formula, system, theory, remark, result
O interstitial near the SiO2–Si(111) interface, "0.7 Å on the Si side of interface 2, coordinated by 2 Si at charge 0 and by 2 Si at charge -2", HSE06, one site in one model; the defect moves or rebonds away from this site, "net spin moment (charge state 0) 0.00 μB; length of the O atom's shortest bond, to Si (charge state 0) 1.611 Å; intrinsic atomic orbital (IAO) charge of the O atom (charge state 0) -0.90 e"
amorphous oxide with a metal composition of In:Ga:Zn = 1:1:2, "Zn atom (bonded to 4 O; 3.39 Å from the defect) at an O vacancy holding two H (charge +2; as one H on metal and a hydroxyl; the missing O was bonded to 1 In, 1 Ga and 2 Zn; nearest metals Zn at 2.0 Å, Zn at 2.0 Å, In at 2.2 Å, Ga at 2.4 Å and Zn at 3.4 Å)", LAK on r²SCAN geometries, such values missed their lab check; a learned potential made the glass, quadrupole coupling C_Q of ⁶⁷Zn -25.0 MHz
gaseous Zr(NH2)(NMe2), name: amido(dimethylamido)zirconium, binary-encounter-Bethe (BEB) theory on G0W0 levels//ωB97X-D3(BJ), not checked against measurements; a ground state's spin is unsure; spin-contaminated, "electron-impact ionization rate coefficient (Maxwellian electrons, kT = 2 eV) 3.3e-15 m³/s; electron-impact ionization rate coefficient (Maxwellian electrons, kT = 3 eV) 1.3e-14 m³/s; electron-impact ionization rate coefficient (Maxwellian electrons, kT = 5 eV) 4.9e-14 m³/s; electron-impact ionization rate coefficient (Maxwellian electrons, kT = 10 eV) 1.7e-13 m³/s"
hydroxylated rutile SnO2(110) with 4.7 on-top OH and 4.7 bridging OH per square nanometre, "reaction O-Sn(tBu)(NMe2)2* + H2O → O-Sn(tBu)(NMe2)(OH)* + HNMe2 (co-reactant's ligand exchange; following O-H* + Sn(tBu)(NMe2)3 → O-Sn(tBu)(NMe2)2* + HNMe2; the grafted Sn is bonded to one O of the surface), 1.29 nm² slab cell", rev-vdW-DF2//r²SCAN+rVV10, not checked against measurements; other bonds change too; sensitive to the slab's thickness, "reaction energy (from the separated reactants to the separated products) -0.25 eV; reaction energy (from the separated reactants to the adsorbed products, before desorption) -0.71 eV; desorption energy of the gaseous product 0.46 eV"
amorphous indium-gallium oxide (2:1 In:Ga), "In atom (bonded to 6 O at 2.01 to 2.32 Å), defect-free quenched configuration #6", LAK on r²SCAN geometries, "such values missed their lab check, which had only other elements; a learned potential made the glass", quadrupole coupling C_Q of ¹¹⁵In -368 MHz
(110) surface of silicon with every outermost atom terminated by a single hydrogen atom, "etch step (*Si)(*SiH)2SiH + NF2(g) → (*Si)(*SiH)2Si• + NHF2(g) (NF2• taking H), periodic slab with a lateral area of 1.25 nm²", r²SCAN+rVV10, -, N-H distance at the transition state (a bond that the reaction forms) 1.37 Å; Si-H distance at the transition state (a bond that the reaction breaks) 1.70 Å; lower bound on the transition state's imaginary frequency 1290 cm-1
"supported Sb_2 cluster on SiC(0001) (4H polytype, one terminal H on every top Si site)", energetically best mounded or standing shape, r²SCAN+rVV10, -, shortest Sb-Sb distance within the cluster 2.48 Å; shortest distance to a surface H atom 3.26 Å; net Bader charge on the cluster 0.02 e; net Hirshfeld spin moment on the cluster 0.0 μB; adhesion energy against the free cluster frozen in this shape (positive if bound) 0.19 eV
amorphous gallium-zinc oxide (1:1 Ga:Zn), "O atom (bonded to 2 Ga and 2 Zn; to 2 Ga and 1 Zn without the defect; 3.38 Å from the defect) at an O vacancy (charge +2; the missing O was bonded to 1 Ga and 2 Zn; nearest metals Zn at 1.9 Å, Ga at 2.4 Å, Zn at 2.4 Å, Ga at 2.7 Å and Zn at 2.8 Å)", LAK on r²SCAN geometries, such values missed their lab check; a learned potential made the glass, quadrupole coupling C_Q of ¹⁷O -1.42 MHz